Simulation summary

An O atom (in C8H20N2OTa; bonded to H and Ta; accepting an H bond from O) of the adsorbed product of the step O-Ta(NtBu)(NEt2)2* + H2O → O-Ta(NtBu)(NEt2)(OH)* + HNEt2 (earlier: Ta(NtBu)(NEt2)3 binds at O-H and loses NEt2 as HNEt2) on hydroxyl-covered hexagonal La₂O₃(0001) bearing 10.0 OH groups per square nanometer (adsorbate coverage of 0.83 per nm²) was studied in r²SCAN ΔSCF on r²SCAN+rVV10 geometries (remark: its lab check passed, but had no case like this; one of several forms of this termination; the surface is metastable, as it has a lower form; the product may have lower forms; a little less sure, as it converged slowly), where its O 1s BE (vs. E_vac of the adsorbate-free surface, one-point calibration to experiment) equals 535.36 eV.
Within rev-vdW-DF2, an otherwise bare ZrN(100) slab with adsorbed acetic acid (coverage 0.73 per nm², reacted: split into C2H3O2 (on Zr) and H (on Zr), 1 O-H bond opened) (remark: the same calculation in r2SCAN+rVV10 missed its lab check; other products may be lower) is found to have an E_ads for reactive adsorption from the gas phase (negative if exothermic) of -3.00 eV.
Within RPBE//r²SCAN+rVV10, the reaction HF(g) → HF(surface, split or whole) on aminated m-HfO₂(001) (initially 3.8 μ-NH₂ nm⁻² and 3.8 μ-OH nm⁻²) at an adsorbed HF coverage of 3.8 nm⁻² (simulation cell with a 1.05 nm² cross-section parallel to the surface) (remark: not checked against measurements; a rebuilt layer, which a real surface needn't reach; the starting surface has a lower form) is found to have an average ΔE of reaction over the coverage range from zero to the present coverage of -1.73 eV and a mean energy change of the reaction on going from 1.9 nm⁻² to this coverage of -1.32 eV.
A Zn atom (bonded to 4 O at 1.91 to 2.17 Å; 2.3 Å from the defect's centre; 0.2 Å into the amorphous HfO2 from the interface) at interstitial H (charge +1; 1.0 Å into the amorphous InGaZnO4 from the interface) in a stack of amorphous HfO2 on amorphous InGaZnO4 was studied in PBEsol ΔSCF on HSE06 geometries (remark: atoms' shifts narrowly missed their lab check; one small model of the interface), where its Zn 2p BE shift vs. the same atom without the defect equals 0.34 eV, its initial-state Zn 2p binding energy shift relative to the same atom in the defect-free structure equals 0.46 eV and its final-state relaxation contribution to the Zn 2p BE shift vs. the same atom with no defect equals -0.12 eV.
Within r²SCAN-D4/SMD//B3LYP-D4, Si-N bond breaking by H2O (NH₃-assisted, aqueous, Si3N4 cluster model Si(OH)₃-NHSi(OH)₃) (3 additional explicit water molecules, 1 M etchant, associative mechanism) (remark: this method missed its lab check) is found to have a Gibbs free energy of the product complex relative to the separated reactants at 25 °C of -34.6 kJ mol⁻¹.
Within PBEsol on r²SCAN geometries, Rh migration by the vacancy mechanism in WSi2 (space group I4/mmm) (on Si's site, paired with a vacancy of Si, rich limits set by the pure elements or spontaneous vacancies, ignoring other compounds) (remark: the same calculation in r2SCAN missed its lab check; may not be converged with the cell's size; an upper bound; diffusion in real samples may be far faster) is found to have a Q with thermal equilibrium vacancies (W-rich limit) of 2.17 eV and a Q with thermal equilibrium vacancies (Si-rich limit) of 2.84 eV.
Within r²SCAN, a substitutional Si impurity at the Al site in ordered In₀.₂₅Al₀.₇₅As (space group P4̄3m) (alloy with ordered site occupancies) is found to have a Si–As nearest-neighbour bond length for charge -1 of 2.41 angstrom and an off-center distance of the Si dopant, charge state -1 of 1.42 angstrom.
Within optB88-vdW//rev-vdW-DF2, dissociation of adsorbed HCl into Cl* and H* on Ir(111) at a Cl precoverage of 7.8 nm⁻² (1.03 nm² of surface per periodic cell) (remark: not checked against measurements; the search may have missed a lower arrangement of the layer) is found to have an energy of reaction with all species adsorbed separately of -0.03 eV.